DFT results

Q: What does r2SCAN give for HfSnPb [C2/m] (2 + 2 superlattice)?
A: The volumetric mass density is 11.71 g cm⁻³, the average nearest-neighbor distance is 2.998 Å, the a-axis lattice constant is 15.78 Å, the b-axis lattice constant is 4.196 Å, the unit-cell parameter c is 8.645 Å and the conventional unit cell angle β is 90.01 degrees.

Task: estimate the PBEsol result for ZrTiCo4 [F-43m, cubic].
Answer: volumetric mass density 8.340 g cm⁻³, average nearest-neighbor distance 2.492 Å, a-axis lattice constant 6.683 Å and mean interatomic distance between cobalt and its 6 nearest neighbouring atoms 2.363 Å

Q: What does PBEsol give for Ta2VRu [P4/mmm, tetragonal]?
A: The volumetric mass density is 13.94 g cm⁻³, the average nearest-neighbor distance is 2.702 Å, the a-axis lattice constant is 3.115 Å, the unit-cell parameter c is 6.309 Å and the mean interatomic distance between ruthenium and its 8 nearest neighbouring atoms is 2.725 Å.

Task: estimate the HSE06 result for Cu2C2N2SeS [Pm, monoclinic] (3/3 SL).
Answer: volumetric mass density 3.142 g cm⁻³, average nearest-neighbor distance 1.495 Å, a-axis lattice constant 5.993 Å, b-axis lattice constant 12.02 Å, unit-cell parameter c 6.916 Å and conventional unit cell angle β 112.5 degrees